- β-Ga2O3 (C2/m) with Ta on 8.33% of the Ga sites (3.2×10²¹ cm⁻³), periodic array of neutral dopants, site beside 6 O, at the undoped r2SCAN lattice, no spin-orbit coupling: HSE06 on r2SCAN geometries (remark: not checked against measurements; dopant states pin the Fermi level, so the carrier count is an estimate) calculated mean energy of the majority-spin Ta d level in the gap (above the valence band edge) 4.05 eV, calculated bottom of the majority-spin Ta d level in the gap (above the valence band edge) 3.78 eV, calculated top of the majority-spin Ta d level in the gap (above the valence band edge) 4.34 eV, filling of the majority-spin Ta d level in the gap 100 %, share on Ta of the majority-spin Ta d level in the gap 77 %